{"formula": "HfS2/WS2 heterobilayer", "xc": "r2SCAN+rVV10 with HSE06 band edges", "conduction band offset ΔE_c (positive if lower in WS2) [eV]": -1.06}
{"formula": "MoxW1−xTe2 (x = 0.5)/In2Se3-oct heterobilayer", "xc": "r2SCAN+rVV10 with HSE06 band edges", "remark": "unreliable, as it has next to no gap", "conduction band offset ΔE_c (positive if lower in In2Se3-oct) [eV]": 1.48}